Computed values

Task: estimate the PW6B95-D3(BJ)//ωB97X-D3(BJ) result for a ligand-exchange intermediate for AlF3(g) + Al(CH3)3(g) → Al(CH3)F2(g) + Al(CH3)2F(g) (singlet spin state, old bonds retained alongside the new) (remark: not checked against measurements).
Answer: enthalpy at 298 K relative to the separated reactants -166.0 kJ/mol

Task: estimate the r²SCAN ΔSCF on r²SCAN+rVV10 geometries result for a C atom (in C5H2F6O2; bonded to 2 C and O) of reacted hexafluoroacetylacetone (enol) (turned into C6H5F6O2 (with CH3 from the slab, on Si)) on trimethylsilylated α-cristobalite SiO2(101) (2.4 OSiMe3/nm², 2.4 OH/nm²) (surface coverage 0.61 nm⁻²) (remark: not checked against measurements; one of several forms of this termination; other products may be lower).
Answer: core-level C 1s binding-energy shift (relative to C bonded to O and 2 C in gaseous Hhfac, 1.23, 1.43 and 1.54 Å from its heavy neighbours) -2.66 eV, initial-state part of the C 1s shift (relative to C bonded to O and 2 C in gaseous Hhfac, 1.23, 1.43 and 1.54 Å from its heavy neighbours) -1.85 eV and final-state (screening) part of the C 1s shift (relative to C bonded to O and 2 C in gaseous Hhfac, 1.23, 1.43 and 1.54 Å from its heavy neighbours) -0.81 eV

Q: What does HSE give for an O vacancy holding one H in amorphous Ga-Zn oxide (Ga:Zn = 5:1) (17-site average, 3 Ga around the site) (remark: a learned potential made the glass; not checked against measurements; the RPA puts such levels lower in energy)?
A: The transition level below conduction band (+1/-1) is -0.08 eV and the transition level below conduction band (+1/-1, after any downhill hop at each charge) is -0.19 eV.

Q: What does LAK on r²SCAN geometries give for an O atom (bonded to 3 In at 2.06 to 2.10 Å) in amorphous oxide of In and Ga in the atomic ratio 3:1 (quenched structure 4, no defects) (remark: such values missed their lab check; a learned potential made the glass)?
A: The quadrupole coupling C_Q of ¹⁷O is 4.04 MHz.

Q: What does r²SCAN-D4//ωB97X-D3(BJ) give for gaseous MoF2 (name: molybdenum difluoride) (remark: not checked against measurements; a ground state's spin is unsure)?
A: The adiabatic electron affinity is 1.34 eV and the anion vertical detachment energy is 2.00 eV.

Task: estimate the HSE06 ΔSCF on r²SCAN+rVV10 geometries result for an O atom (in ClMoO2; bonded to Mo, and to In of the surface; one of 2 alike) of the adsorbed product of the step O-H* + MoO2Cl2 → O-MoO2Cl* + HCl on hydroxylated bixbyite In2O3(111) surface with 3.4 bridging OH groups per nm² (surface coverage 0.56 nm⁻²) (remark: not checked against measurements; the product may have lower forms; less sure, as electrons probably drifted into a level that the hole pulls down).
Answer: core-level O 1s binding-energy shift (relative to O bonded to Mo in gaseous MoO2Cl2) -2.48 eV

Task: estimate the r²SCAN+rVV10 result for wurtzite AlN with Ca on 33.3% of the cation sites and V on 16.7% of the cation sites (stress-free, one quasi-random Al24Ca16V8N48 cell).
Answer: longitudinal sound speed along c at open circuit 7.78 km/s

Q: What does r²SCAN+rVV10 give for a wurtzite Al0.67Sc0.33N(0001) capacitor with short-circuited Cu(111) electrodes (sharp-interface monodomain model, 8 cation planes, ordered supercell with zigzag minority-cation chains, Cu (fcc, Fm-3m) strained to the film's in-plane cell) (remark: not checked against measurements)?
A: The lower principal strain of the electrode to fit the film (positive if tensile) is -3.3 % and the higher principal strain of the electrode to fit the film (positive if tensile) is -2.8 %.

Task: estimate the PBEsol + transition-state theory with r²SCAN vibrations result for CuAl in C2/m (at stoichiometry, unit cell with monoclinic angle β = 125°) (remark: the same calculation in r2SCAN missed its lab check on diffusion in compounds; leaves out a mechanism that could be faster; a lower path may exist).
Answer: Arrhenius activation energy at 300 °C of the net-transport (not tracer) diffusivity of whole formula units (along c) 1.99 eV, log10 of the net-transport (not tracer) diffusivity of whole formula units in cm²/s at 100 °C (along c) -26.7, log10 of the net-transport (not tracer) diffusivity of whole formula units in cm²/s at 300 °C (along c) -17.4 and log10 of the net-transport (not tracer) diffusivity of whole formula units in cm²/s at 400 °C (along c) -14.8

Task: estimate the r²SCAN+rVV10 result for antipolar orthorhombic (Pbca) ZrO2 with Ca on 3.12% of the cation sites and compensating vacancies on 1.56% of the O sites (clamped to the polar phase's (111) plane at -3% biaxial strain, in its own lowest orientation, one quasi-random Zr31CaO63 cell) (remark: not checked against measurements).
Answer: energy relative to the polar Pca21 film -22.8 meV per formula unit

Q: What does PBE0-D3(BJ)//ωB97X-D3(BJ) give for the reactant complex of the gas-phase insertion MoO2F2 + SiCl2 → MoO2(SiCl2F)F (singlet) (remark: not checked against measurements)?
A: The enthalpy at 298 K relative to the separated reactants is -54.4 kJ/mol.

Q: What does r²SCAN+rVV10 give for anatase TiO2 with 1 La for Ti and 1 Cl for O in 8 formula units (lowest arrangement found, stress-free, space group Cm) (remark: not checked against measurements; the anatase cell is partly reconstructed; its symmetry isn't settled)?
A: The effective coordination number of Ti is 4.8, the largest displacement of Ti from its ideal site is 0.60 Å, the largest displacement of Cl from its ideal site is 0.24 Å and the largest displacement of O from its ideal site is 1.00 Å.

Task: estimate the DD-RSH-CAM result for Mo replacing Nb (Mo_{Nb}) in B-niobium(V) oxide in C2/c.
Answer: distance from the Mo atom to its nearest neighbour, O (charge +1) 1.69 Å, displacement of the Mo atom from the lattice site (charge +1) 0.03 Å, distance from the Mo atom to its nearest neighbour, O (charge 0) 1.69 Å, displacement of the Mo atom from the lattice site (charge 0) 0.06 Å, distance from the Mo atom to its nearest neighbour, O (charge -1) 1.82 Å and displacement of the Mo atom from the lattice site (charge -1) 0.12 Å

Task: estimate the r²SCAN result for the 36 Ga atoms in amorphous In-Ga-Zn oxide (In:Ga:Zn = 1:3:2) (defect-free, quenched sample 5) (remark: such values missed their lab check; a learned potential made the glass).
Answer: mean size of the quadrupole coupling C_Q of ⁷¹Ga (over all) 14.8 MHz, mean size of the quadrupole coupling C_Q of ⁷¹Ga (over the 28 bonded to 4 O) 15.4 MHz and mean size of the quadrupole coupling C_Q of ⁷¹Ga (over the 7 bonded to 5 O) 13.1 MHz

Q: What does transition-state theory on rev-vdW-DF2//r²SCAN+rVV10 give for the reaction Ge2H6(g) + H* → GeH3* + GeH4(g) (exchange with a surface group; the molecule's Ge atom gives one of its own H atoms to the leaving group, and takes the surface's) at a surface Si atom on H-terminated Si0.5Ge0.5(001)-(2×1), pseudomorphically strained to Si (−2.0%) (surface supercell of 2.36 nm²) (remark: not checked against measurements; a lower path may exist; one random arrangement of the alloy)?
A: The log10 of the rate of crossing the barrier in s⁻¹ (from the gas at 1 Torr, per free site, 400 °C) is -7.5, the log10 of the rate of crossing the barrier in s⁻¹ (from the gas at 1 Torr, per free site, 600 °C) is -5.1, the log10 of the rate of crossing the barrier in s⁻¹ (from the gas at 1 Torr, per free site, 800 °C) is -3.5, the log10 of the rate of crossing the barrier in s⁻¹ (from the gas at 1 Torr, per free site, 1000 °C) is -2.4, the log10 of the rate constant of crossing the barrier in s⁻¹ (from the adsorbed state, 400 °C) is 1.3 and the log10 of the rate constant of crossing the barrier in s⁻¹ (from the adsorbed state, 600 °C) is 4.1.

Task: estimate the r²SCAN+rVV10//rev-vdW-DF2 result for an adlayer of atomic F on Si-terminated CoSi2(111) (1.12 nm² cell) (remark: not checked against measurements; lies above a mixture of thinner and denser layers in rev-vdW-DF2).
Answer: mean formation energy per adsorbate (3.6 per nm², against F2(g)) -4.12 eV and mean formation energy per adsorbate (5.4 per nm², against F2(g)) -4.16 eV